First-principles data

According to GGA-PBEsol, the V₆Mo₂Mn(0 0 1) surface (space group #12) (12.6 Å thin film) has a DOS within ~0.2 eV of EF of 1.065 states/eV per atom.
According to r²SCAN, ordered HgSe₀.₅Te₀.₅ (space group #121) has a length of lattice vector a of 6.396 Å, a length of lattice vector c of 25.42 Å, a theoretical density of 7.764 g/cm³, an average nearest-neighbor distance of 2.720 Å and a mean Hg–neighbor distance (4 nearest neighbors) of 2.768 Å.
According to HSE, Na₂Ba₂UO₂S₄ (space group #2) has a calculated largest spacing between adjacent energy levels near the Fermi level of 2.595 eV and a calculated highest occupied to lowest unoccupied eigenvalue gap of 2.595 eV.
At the r²SCAN level, a Ga-on-Sn substitution (site 5 of 7) in Ni₆Sn₇Bi (space group #6) (site fraction 1/14) shows a substitution energy E_sub of 0.02 eV.
At the GGA-PBEsol level, an Al-on-Sn substitution in NiSn₄ (space group #125) (Al doping level: 3.12%) (remark: doubtful) shows a DOS within ~0.4 eV of EF of 0.431 states/eV per atom.
According to GGA-PBEsol, ZnGeSbAs (space group I212121) has a polycrystalline shear wave velocity of 2.389 km s⁻¹ and a θD^el of 270.0 K.
At the TASK level, Au substituting for Ge in ilmenite-type MgGeO3 (space group R-3) (1 in 14) shows a net spin magnetic moment per cell of 1 μ_B and a maximum local spin moment of 0.385 μ_B.
When bulk UAsTe (UGeTe type, I4/mmm) is measured, the band gap is 0 eV (metallic, no gap). According to GGA-PBEsol, the UAsTe(1 0 0) surface (space group #129) (4.1 Å thin film) has a calculated band gap Eg of 0.00 eV.
At the GGA-PBEsol level, an Au-on-Cu substitution in Bi₂CuO₄ (space group #139) (site fraction 1/5) shows a DOS within ~0.4 eV of EF of 0.231 states/eV per atom.
At the HSE12 level, the Au₃In₄Bi₃(11-20) surface (space group #156) (4.4 Å thin film) shows an ionisation energy of 4.25 eV.
At the PET-OMAD-S (machine-learned potential) level, a neutral Y vacancy in Y₃GaO (space group #221) (40-atom supercell, elemental reference states) shows an E_form of 1.16 eV.
At the rVV10 level, a Sb-on-Sn substitution in ZrSnS₂Se₂ (space group #12) (site fraction 1/6) shows a DOS within ~0.4 eV of EF of 0.342 states/eV per atom.
At the GGA-PBEsol level, the MgZr₂(10-11) surface (space group #12) (5.5 Å thin film) shows a specific surface energy of 1.36 J/m^2.
According to HSE, Sc substituting for Y (next to 1 Sn, 6 Y and 7 Zn) in Y6Zn5Sn (space group Immm) (8.33% Sc) has a DOS within ~0.4 eV of EF of 0.545 states/eV per atom.
According to r²SCAN, In substituting for Al (site 1 of 2) in Ga3AlN3As (space group Cm) (1 in 4) has a DOS within ~0.4 eV of EF of 0.036 states/eV per atom.
At the r²SCAN level, an Ag-on-Ti substitution in B11 TiAu (space group #129) (site fraction 1/16) shows a length of lattice vector a of 3.344 Å, a length of lattice vector c of 6.050 Å, an average distance from the dopant site to its 14 nearest neighbors of 3.018 Å and a change in average atomic volume of 0.513 %.
According to HSE, a neutral As-on-Ga antisite (site 5 of 5) in Ga5AlN5As (space group Cm) (36-atom cell) has a DOS within ~0.4 eV of EF of 0.022 states/eV per atom.
At the r²SCAN level, a P-on-O substitution (site 1 of 2) in WV₂O₆ (space group #136) (site fraction 1/24) shows a substitution energy E_sub of 7.14 eV.
According to r²SCAN, a N-on-Se substitution (site 2 of 3) in Y₆AsSe₅ (space group #12) (site fraction 1/15) has a substitution energy E_sub of 0.75 eV.
At the r²SCAN+SOC level, an Ag-on-Ti substitution in Ti₂GaN (space group #194) (site fraction 1/16) shows a DOS within ~0.4 eV of EF of 0.389 states/eV per atom.
At the HSE level, BaSr₅TiO₈ (space group #71) (pair in the far arrangement) shows a shortest Ba–Ba distance of 7.160 Å.
At the GGA-PBEsol level, ScV₃Ru₄ (space group #123) shows a DOS within ~0.4 eV of EF of 1.224 states/eV per atom.
At the PET-MAD-S 1.6 (machine-learned potential) level, a neutral Pd vacancy in Ti₄Nb₃Pd (space group #47) (32-atom supercell, elemental reference states) shows an E_form of 2.99 eV.
At the GGA-PBEsol level, a neutral Pd self-interstitial in UPdSb₂ (space group #129) (32 atoms per supercell) shows a DOS within ~0.4 eV of EF of 1.781 states/eV per atom, a spin polarization near the Fermi level of 0.24 %, a net spin magnetic moment per cell of 0.403 μ_B and a maximum local spin moment of 2.054 μ_B.
According to DFT-LDA, ordered CdSnSe₁.₅Te₀.₅ (space group #99) has a DOS within ~0.4 eV of EF of 0.206 states/eV per atom.
At the HSE level, Sr₂Rh₅Ge₄ (space group #69) shows a DOS within ~0.4 eV of EF of 0.322 states/eV per atom.
At the rVV10 level, TiMoSe4 (space group Cm) shows a DOS within ~0.4 eV of EF of 0.655 states/eV per atom.
According to GGA-PBEsol, a neutral Cr vacancy in MgCrGaS4 (space group Imma) (28-atom cell, from the pure elements) has an E_form of 4.86 eV.
According to r²SCAN, the FeIn₂Se₄(1 0 1) surface (space group #121) (15.4 Å thin film) has an ionisation energy of 5.21 eV.
At the MACE-MPA-0 (machine-learned potential) level, V₉Cu (space group #65) shows a bulk modulus B of 173 GPa.
As measured, Y2O3 (monoclinic, C2/m) has a mean surface energy of 2.78 J/m² (surface enthalpy). At the r²SCAN+rVV10 level, the monoclinic Y₂O₃(0 0 1) surface (space group #12) (14.0 Å thin film) shows a specific surface energy of 2.67 J/m^2.
According to PBEsol+SOC, Rb2NaCuF6 (space group Fm-3m) has a maximum local spin moment of 1.072 μ_B and a largest single-atom μ_orb (magnitude) of 0.096 μ_B.